Calculated properties

| Formula | Space group | Theory | Remark | Energy difference ΔE with respect to the P4mm phase [meV per atom] |
|---|---|---|---|---|
| CuSbSe2 | P2_1/m | r2SCAN+rVV10 | doubtful: it includes the strain energy of another functional's geometry | -126.5 |